Crystal & Space group & Case & Theory & Remark & Result \\
\hline
Ag & Fm-3m & - & rSCAN & - & density of electronic states g(E) within roughly 0.2 eV on either side of the Fermi level 0.257 states/eV per atom; mean Fermi velocity ⟨v_F⟩ 14.72 10⁵ m/s \\
Au2Hf & I4/mmm & - & r2SCAN & - & density of electronic states g(E) within roughly 0.2 eV on either side of the Fermi level 0.473 states/eV per atom; mean Fermi velocity ⟨v_F⟩ 3.305 10⁵ m/s \\
LiIr & P-6m2 & - & r2SCAN & - & density of electronic states g(E) within roughly 0.2 eV on either side of the Fermi level 0.604 states/eV per atom \\
NiSbS3 & C2/m & - & LDA & - & density of electronic states g(E) within roughly 0.2 eV on either side of the Fermi level 0.486 states/eV per atom \\
Ni5CuFe2 & Pmmm & - & PBE & doubtful: the average over energy may be far from the value at the Fermi level itself, and can even change the other way & density of electronic states g(E) within roughly 0.2 eV on either side of the Fermi level 0.742 states/eV per atom \\
AgNiPCl & R3m & - & r2SCAN+rVV10 & doubtful: the average over energy may be far from the value at the Fermi level itself, and can even change the other way & density of electronic states g(E) within roughly 0.2 eV on either side of the Fermi level 0.618 states/eV per atom \\
Ge2C & P-3m1 & - & LDA & - & density of electronic states g(E) within roughly 0.2 eV on either side of the Fermi level 0.200 states/eV per atom \\
RuScP & P-62m & biaxial ε_∥ = -1%, (0001) plane & PBE & - & density of electronic states g(E) within roughly 0.2 eV on either side of the Fermi level 0.330 states/eV per atom; elastic strain energy 3.300 meV per atom; half-trace of the in-plane stress tensor (compression negative) -3.399 GPa \\